Calculated properties

Sc3Cu2Ga9 [C2/m], Hf substituting for Sc (next to 2 Cu and 10 Ga), 1 in 6; PBEsol; density of states N(E) averaged over approximately EF ± 0.4 eV 0.320 states/eV per atom
WMo5N6 [R32, #155], Zr dopant on a Mo site (ZrMo) (site 1 of 3), 1/20 substitution; HSE06 (remark: doubtful: the cell isn't fully relaxed); density of states N(E) averaged over approximately EF ± 0.4 eV 0.422 states/eV per atom
Pd5CuIn2 [Pbam, #55], neutral missing Pd atom (VPd) (site 3 of 3), 32-atom simulation cell; HSEsol; density of states N(E) averaged over approximately EF ± 0.4 eV 0.244 states/eV per atom
Hf2VPd9 [P4/mmm, #123], neutral Pd antisite on the Hf site (Pd_Hf), 24-atom simulation cell; HSE06; density of states N(E) averaged over approximately EF ± 0.4 eV 0.333 states/eV per atom; spin polarisation near the Fermi level 10.46 %; M_tot per cell 3.027 μ_B; highest spin magnetic moment among all atomic sites 1.863 μ_B
MoRu2Ni [P4/mmm, #123], neutral missing Ni atom (VNi), 32-atom simulation cell; mBEEF; density of states N(E) averaged over approximately EF ± 0.4 eV 0.780 states/eV per atom
Ti4Ag2Al9Fe [Cm, #8], two widely spaced dopants; rMS-RPBEl; density of states N(E) averaged over approximately EF ± 0.4 eV 0.467 states/eV per atom; spin polarisation near the Fermi level -2.76 %; M_tot per cell 4.098 μ_B; highest spin magnetic moment among all atomic sites 2.444 μ_B
BaRhF6 [R-3m, #166]; r2SCAN (remark: doubtful: the cell's symmetry or starting geometry may have kept it from a lower structure); density of states N(E) averaged over approximately EF ± 0.4 eV 0.476 states/eV per atom; spin polarisation near the Fermi level -89.56 %
Co7Ni [Fm-3m, #225], Ir dopant on a Co site (IrCo) (next to 12 Co), doped with 3.57% iridium; r2SCAN+rVV10; density of states N(E) averaged over approximately EF ± 0.4 eV 0.857 states/eV per atom; spin polarisation near the Fermi level -69.21 %; M_tot per cell 53.93 μ_B; highest spin magnetic moment among all atomic sites 1.978 μ_B
SrNiO3 [Pm-3m, #221], neutral missing Ni atom (VNi), 40-atom simulation cell; HSE06 (remark: doubtful); density of states N(E) averaged over approximately EF ± 0.4 eV 0.253 states/eV per atom; spin polarisation near the Fermi level 10.72 %; M_tot per cell 7.373 μ_B; highest spin magnetic moment among all atomic sites 0.997 μ_B
TiNi6Ge [P4/mmm, #123], Cu dopant on a Ni site (CuNi) (next to 8 Ni and 4 Ti), 1/24 substitution; HSE06; density of states N(E) averaged over approximately EF ± 0.4 eV 0.228 states/eV per atom
CoNi2CuAl4 [P4mm, #99], neutral missing Cu atom (VCu), 32-atom simulation cell; PBEsol; density of states N(E) averaged over approximately EF ± 0.4 eV 0.410 states/eV per atom; spin polarisation near the Fermi level 5.14 %; highest spin magnetic moment among all atomic sites 0.457 μ_B
Mg2Ga [P-62m, #189], Al dopant on a Mg site (AlMg) (next to 6 Ga and 6 Mg), 1/24 substitution; PBEsol; density of states N(E) averaged over approximately EF ± 0.4 eV 0.425 states/eV per atom
Ba4Rh2Ag [I-42d], Pt substituting for Ag, 1 in 4; r2SCAN; density of states N(E) averaged over approximately EF ± 0.4 eV 0.445 states/eV per atom
Ti12Al2SnPb [P3m1, #156]; r2SCAN; density of states N(E) averaged over approximately EF ± 0.4 eV 0.989 states/eV per atom; alloy formation enthalpy from the P-3m1 parent compounds Ti6AlSn and Ti6AlPb 0.626 meV/atom
Co3Ni2Cu5 [P3m1, #156], Fe dopant on a Cu site (FeCu) (site 1 of 5), doped with 20% iron; PBEsol+SOC; density of states N(E) averaged over approximately EF ± 0.4 eV 0.885 states/eV per atom; M_tot per cell 8.331 μ_B; highest spin magnetic moment among all atomic sites 2.365 μ_B; maximum absolute local orbital moment 0.096 μ_B
Nb10Ge7 [P-31m, #162], neutral missing Nb atom (VNb) (site 3 of 3), 34-atom simulation cell; HSE06; density of states N(E) averaged over approximately EF ± 0.4 eV 0.401 states/eV per atom
PdCr2Te4 [I41/amd, #141]; vdW-DF2; density of states N(E) averaged over approximately EF ± 0.4 eV 0.524 states/eV per atom; spin polarisation near the Fermi level 23.95 %; highest spin magnetic moment among all atomic sites 2.733 μ_B
MgCo4Ge6 [I-42m]; LDA; density of states N(E) averaged over approximately EF ± 0.4 eV 0.344 states/eV per atom
AlB2-type NbB2; r2SCAN+SOC; density of states N(E) averaged over approximately EF ± 0.4 eV 0.316 states/eV per atom
Hf3Zr3CN3 [P1, #1], neutral missing Hf atom (VHf) (site 3 of 3), 30-atom simulation cell; PBEsol; density of states N(E) averaged over approximately EF ± 0.4 eV 0.496 states/eV per atom
Sb8Te3 [C2/m], neutral Sb interstitial, 33-atom cell; rev-vdW-DF2; density of states N(E) averaged over approximately EF ± 0.4 eV 0.308 states/eV per atom
HfZr2S2Te3Se [Cm, #8]; r2SCAN+D3(BJ); density of states N(E) averaged over approximately EF ± 0.4 eV 0.194 states/eV per atom; alloy formation enthalpy from the Cm parent compounds HfZr2S2Se4 and HfZr2S2Te4 6.136 meV/atom
MnNi3S4 [P-43m]; r2SCAN+rVV10; density of states N(E) averaged over approximately EF ± 0.4 eV 0.566 states/eV per atom
Pd2Cu [I4/mmm, #139]; HISS; density of states N(E) averaged over approximately EF ± 0.4 eV 0.395 states/eV per atom
Ca4Mg3 [R-3], neutral Ca vacancy (next to 2 Ca and 6 Mg), 28-atom cell; LDA; density of states N(E) averaged over approximately EF ± 0.4 eV 0.893 states/eV per atom
La2Pt3NiSi4 [P-4m2, #115], neutral Pt antisite on the La site (PtLa), 30-atom simulation cell; BEEF-vdW; density of states N(E) averaged over approximately EF ± 0.4 eV 0.506 states/eV per atom
Ti2Rh9Cu [P4/mmm, #123], neutral missing Rh atom (VRh) (site 4 of 4), 48-atom simulation cell; r2SCAN; density of states N(E) averaged over approximately EF ± 0.4 eV 0.881 states/eV per atom
Au2SnBi2 [P-1], Hg substituting for Au (7-fold site), 1 in 12; SOGGA; density of states N(E) averaged over approximately EF ± 0.4 eV 0.459 states/eV per atom
W2N3 [P63/mmc], C substituting for N (3-fold site), 1 in 24; HSE06; density of states N(E) averaged over approximately EF ± 0.4 eV 0.265 states/eV per atom
SrLaRu2Si2 [P4mm, #99]; rSCAN; density of states N(E) averaged over approximately EF ± 0.4 eV 0.592 states/eV per atom
Fe6PtPd [P4/mmm], neutral Pd vacancy, 32-atom cell; PBEsol; density of states N(E) averaged over approximately EF ± 0.4 eV 1.211 states/eV per atom; spin polarisation near the Fermi level -40.85 %; M_tot per cell 65.98 μ_B; highest spin magnetic moment among all atomic sites 2.692 μ_B
Ba2Nb5O9 [P4/mmm, #123], Au dopant on a Nb site (AuNb) (5-fold site), 1/10 substitution; PBEsol; density of states N(E) averaged over approximately EF ± 0.4 eV 0.146 states/eV per atom